DFT results

crystal & symmetry & functional & result \\
\hline
CoNiRhIr & R3m & r²SCAN & minimum cobalt–nickel bond distance d$_{min}$ 2.45 angstrom; minimum cobalt–iridium bond distance d$_{min}$ 2.57 angstrom; minimum nickel–rhodium bond distance d$_{min}$ 2.58 angstrom \\
Ca2Pd5Sn & I4mm & r²SCAN & Drude plasma energy ħΩ_p 2.48 eV; rms Fermi velocity ⟨v_F²⟩^(1/2) 4.05 ×10⁵ m/s; ρ$_0$ × λ 36.7 ×10⁻¹⁶ Ω m²; lowest free-carrier plasma energy 1.57 eV; maximum Drude plasma frequency 2.83 eV; resistivity scaling figure of merit ρλ for the best axis 27.3 ×10⁻¹⁶ Ω m² \\
V$_5$Mo$_4$Au & P4/mmm & r²SCAN & hyperbolic bandwidth 0.00 eV; average interband ε₂ between 800 and 2500 nm 66 \\
ordered Ta$_{0.25}$Nb$_{0.75}$W & Pmmm & r²SCAN & abs. cross section per particle volume (small sphere in water, 400–700 nm) 13 μm²/μm³; abs. cross section per particle volume (small sphere in water, 700–1350 nm) 4.2 μm²/μm³ \\
Ba$_5$Ag$_2$N$_2$ & C2/m & r2SCAN+rVV10 & ε$_2$ at 3 eV excluding the intraband (Drude) term 5.5; ε$_2$ at 5 eV excluding the intraband (Drude) term 2.5 \\
Sc$_3$TiRu$_4$ & R-3m & r²SCAN & reflectance at 450 nm 49 %; reflectance at 550 nm 49 %; reflectance at 633 nm 45 %; reflectance at 650 nm 44 % \\
CaMg2PtAl3Ge2 & Amm2 & r²SCAN & ε$_2$ at 3 eV excluding the intraband (Drude) term 21; ε$_2$ at 5 eV excluding the intraband (Drude) term 8.0 \\
Gd(SeO$_4$)F & Pnma & r²SCAN & E$_{form}$ -2.22 eV atom⁻¹ \\